## KGdS2 (R-3m), (11-20) surface, 6.1 Å film
HSE06 hybrid DFT results
electron affinity: 2.2 eV